compound	system	method	remark	harmonic wavenumber [cm-1]
α-cristobalite SiO2(101) with 4.9 single silanols per nm²	band of the bend of OH bonded to Si (the lower in wavenumber of 2 such; one mode per cell) at the reacting site after the step O-H* + SiMe2(NMe2)2 → O-SiMe2(NMe2)* + HNMe2, 1.6 nm² cell	PBEsol	such values missed their lab check in r2SCAN+rVV10; the product may have lower forms	1070